r2SCAN run on PSSe2Y4 (P2/m, #10), As_P, on 1 of 4 sublattice sites finished: electronic density of states near the Fermi level (within about 0.4 eV) = 0.367 states/eV per atom
LDA run on Fe2Ni2PdPt(101) surface (P4/mmm, #123), 5.1 Å slab finished: magnetic moment = 1.35 μ_B/atom
r2SCAN run on AgBaZn2(11-20) surface (R3m, #160), 4.5 Å slab finished: electronic density of states near the Fermi level (within about 0.2 eV) = 0.898 states/eV per atom
r2SCAN run on CsSe3V (C222_1, #20), neutral vanadium self-interstitial, simulation box of 40 atoms (remark: doubtful: the moment doesn't fit the electron count, so bands are partly filled on this k-mesh) finished: net spin magnetic moment per cell = 3.42 μB, maximum local spin moment = 1.458 μB
PET-MAD-S 1.6 (machine-learned potential) run on Nb2Ru3Ti(110) surface (P4/mmm, #123), 10.7 Å slab finished: specific surface energy = 2.34 J/m2
r2SCAN run on Ga2Ge2O7 (C2/c, #15) finished: average volume per atom = 12.1 A^3/atom
r2SCAN run on Na2Ti6O13 (C2/m), Cd substituting for Na, 1 in 4 finished: net spin magnetic moment per cell = 1 μB, maximum local spin moment = 0.178 μB
PBEsol run on In4Ir3Rh(100) surface (I4/mmm, #139), 9.1 Å slab finished: E_vac − EF = 4.82 eV
PBEsol run on AsSc2Te (P6_3/mmc, #194) finished: electronic density of states near the Fermi level (within about 0.4 eV) = 0.451 states/eV per atom
r2SCAN run on H4La2Po (R-3m, #166), Va_Po[0], simulation box of 49 atoms finished: mean radial displacement of the defect's first coordination shell (positive outward) = -0.022 Å, maximum host-atom displacement = 0.085 Å
HSE06 run on wurtzite ZnS (P63mc), Ru substituting for Zn, 1 in 18 (remark: doubtful: a missing or small moment may come from starting with too little spin, or none) finished: calculated largest eigenvalue gap in the neighborhood of the Fermi level = 1.355 eV, calculated highest occupied to lowest unoccupied eigenvalue gap = 0.000 eV, net spin magnetic moment per cell = 2 μB, maximum local spin moment = 1.483 μB [experiment: undoped ZnS (2H, P63mc): band gap 3.91 eV (2 K, gap at Gamma)]
PBEsol run on FeCoNi (Pnma), (001) surface, 3.7 Å film finished: nearest-neighbor distance averaged over all atoms = 2.316 Å, vertical distance between the film's topmost and bottommost nuclei = 2.462 Å, minimum interatomic distance = 2.283 Å